Calculations on a complex of a Ta-on-Hf substitution and an In-on-Hf substitution in monoclinic HfO2 (space group P21/c) (charge -1, spin 1/2, about C1 symmetry, nucleus: O with 3 Hf at 2.12 to 2.27 Å and 1 Ta at 2.18 Å, 2.18 Å from the atom with the most spin) with DD-PBE0 on HSE06 geometries yield a ¹⁷O A_iso of 0.86 MHz, an axial component of the ¹⁷O hyperfine tensor, (A∥ − A_iso)/2 of -3.31 MHz, a ¹⁷O quadrupole coupling constant of 1.16 MHz and a Voronoi atomic spin population ρ of 0.035 electrons.